aqueous conversion of [Ta(C10H12N2O8)(OH)(H2O)] (square antiprismatic, singlet, ligand bound by 2 amine N and 4 carboxyl O) to [Ta(C10H12N2O8)(OH)] (pentagonal bipyramidal, singlet, ligand bound by 2 amine N and 4 carboxyl O), balanced by liquid water; ligand, in any protonation state: ethylenediaminetetraacetate; ωB97M-V/SMD//B3LYP-D4 with no outer waters (remark: not checked against measurements); Gibbs energy change under standard-state conditions at 25 °C -12.4 kJ/mol
gaseous CoCl(CO)2⁺, quartet, cation of: dicarbonylchlorocobalt; r2SCAN-D4//ωB97X-D3(BJ); doublet–quartet electronic energy gap (E<sub>D</sub> − E<sub>Q</sub>) 0.09 eV
strontium tin phosphide (SrSnP) (space group P4/nmm), r2SCAN-relaxed structure; GGA-PBEsol (remark: without dispersion, so weakly bound layers or chains may lie too far apart); average Fermi velocity 8.76 ×10⁵ m/s
tetragonal (P4mm) KNbO<sub>3</sub>(001) sandwiched between SrO-terminated SrMoO<sub>3</sub>(001) electrodes under short-circuit conditions, t<sub>FE</sub> = 17 cation layers, NbO<sub>2</sub>-terminated, cubic perovskite SrMoO<sub>3</sub> strained to the FE lattice, sharp interfaces, single domain; r2SCAN+rVV10 (remark: not checked against measurements; carriers spilled into the film in r2SCAN+rVV10, so barriers and fields reflect a pinned band edge, not the interface); ratio of the out-of-plane polarization in the middle of the film to that of the bulk 28 %
electron-capture-induced dissociation of vapor-phase Al(AsH<sub>3</sub>) into AsH<sub>3</sub> and Al⁻; CCSD(T)//ωB97X-D3(BJ) (remark: not checked against measurements); reaction threshold energy from thermochemistry at 0 K -0.26 eV
indium gallium zinc oxide (InGaZnO<sub>4</sub>) (space group P2/m), substitutional W impurity at the In site (W<sub>In</sub>), cation-ordered model, 6-fold O-coordinated In site, mean neighbour distance 2.19 Å, spin moment 0 μB at charge +3 and 1 μB at charge +2; HSE06 hybrid DFT (remark: such values missed their lab check); relaxation energy in charge state +3, from the equilibrium geometry of charge state +2 1.09 eV; Huang-Rhys parameter for charge state +3, from the relaxed geometry of charge state +2 51; accepting-mode phonon energy ħΩ for charge state +3, along the +3/+2 configuration coordinate 17 meV; relaxation energy in charge state +2, from the equilibrium geometry of charge state +3 1.16 eV; Huang-Rhys parameter for charge state +2, from the relaxed geometry of charge state +3 59; accepting-mode phonon energy ħΩ for charge state +2, along the +3/+2 configuration coordinate 16 meV
alpha-quartz SiO<sub>2</sub> (space group P3<sub>2</sub>21), Ge–As defect pair (Ge<sub>Si</sub>–As<sub>Si</sub>), charge 0, spin 1/2, about C1 symmetry, nucleus: As with 4 O at 1.73 to 1.86 Å, part of the defect and with the most spin; HSE06 hybrid DFT (remark: this charge is never the stable one; the isotropic part lacks core polarization; in a test radical the isotropic part was over 25% off the all-electron value); isotropic hyperfine coupling to arsenic-75 3901 MHz; axial component T of the As-75 hyperfine tensor (A∥ = a<sub>iso</sub> + 2T) 80.2 MHz
amorphous HfO<sub>2</sub> film surface with an areal OH density of 6.7/nm², reaction Ru(tmm)(CO)3 → Ru(tmm)(CO)2* + CO (Ru(tmm)(CO)3 = tricarbonyl(trimethylenemethane)ruthenium) at a full inhibitor layer of butylphosphonic acid (bound by BuPO3H2 + OH* → PC4H10O3* + H2O; 3.3 per nm²), less one molecule per cell,, 1.19 nm² periodic slab, gas held at 10 Pa; transition-state theory on rev-vdW-DF2//r2SCAN+rVV10 (remark: not checked against measurements; an unconfirmed saddle; one patch of a glass that a learned potential made; with estimated vibrations); log10 k<sub>fwd</sub> (k<sub>fwd</sub> in s⁻¹, adsorbed reactant) at 250 °C -8.7